Simulation summary

compound; space group; system; method; remark; bulk modulus [GPa]
Y2Pd3ZnSi4; P-4m2; -; DFT-HSE06; -; 131
Sr6SnSiNF; F-43m; -; DFT-PBEsol; -; 42
CdAl2C; P63/mmc; on the lattice of GaAl2C; DFT-r2SCAN; -; 148
TiMoMn4; F-43m; -; MACE-MPA-0 (machine-learned potential); -; 190
In3AlGa2P3Sb3; P31m; -; DFT-PBEsol; -; 58
Fe2NiPb; P4/mmm; -; DFT-r2SCAN; -; 131
Hf3Ti3CoSb2; P-62m; -; DFT-HSE06; -; 136
Ti3Nb4N7; R-3m; -; PET-OMat-S (machine-learned potential); -; 275
MgNbFeAl; F-43m; -; N12; -; 141
CrWNi10; Cm; -; PET-OMat-S (machine-learned potential); -; 207
MgCd2Sc6In3; C2/m; -; DFT-PBEsol; -; 72
Ca3BeN2O; P4/mmm; -; DFT-HSE06; -; 98
CdGeTe; P3m1; -; DFT (LDA); -; 48
Na2FeSnSe4; I-4; -; MACE-MPA-0 (machine-learned potential); not the ground state; 23
Li2BaSiO4; I-42m; on the lattice of Li2BaGeO4; rigid-ion Morse (force field); -; 59
Cu2ZnGaTe4; Aem2; -; MACE-MPA-0 (machine-learned potential); -; 45
Sr4Al5Zn; Amm2; -; DFT-PBEsol; doubtful: it relaxed to a cell whose proportions differ from the given one's by over 8%; 27
Mn4VFeTi2N2; I4/mmm; -; PET-OMat-S (machine-learned potential); -; 202
Fe6CoAl; P4/mmm; -; EAM (force field); -; 165
ordered LaCd0.5Zn0.5PO; P-4m2; -; DFT-PBEsol; -; 78
Hf3Zr3CoBi2; P-62m; -; SevenNet-l3i5 (machine-learned potential); -; 113
Sr2LaSnO; P4/mmm; -; SevenNet-0 (machine-learned potential); -; 51
Ta3Nb3Pt2; Pmm2; -; DFT-r2SCAN; -; 228
NiPd3; Cmmm; on the lattice of PtPd3; PET-OMat-S (machine-learned potential); -; 119